a shorted capacitor of polar (Pca21) Hf0.5Zr0.5O2 (111) between Pt(111) electrodes (6 cation planes thick, ordered alloy, fcc Pt strained to fit the film, abrupt single-domain model, polarization counted from cubic fluorite, with 1/2 O removed for each outermost cation at its top interface) was studied in LDA on r2SCAN+rVV10 geometries (remark: not checked against measurements; an electrode reconstructed), where its difference between the polarities in the two interfaces' mean electron barrier (polarized up minus down) equals 0.06 eV and its energy difference between the polarities (polarized up minus down) equals 0.11 J/m².
Within LDA on r2SCAN+rVV10 geometries, a shorted capacitor of wurtzite AlN (0001) between Ru(0001) electrodes (8 cation planes thick, hcp Ru strained to fit the film, abrupt single-domain model, with 2/3 N added for each outermost cation at its top interface) (remark: not checked against measurements) is found to have a difference between the polarities in the two interfaces' mean electron barrier (polarized up minus down) of 0.55 eV and an energy difference between the polarities (polarized up minus down) of -1.53 J/m².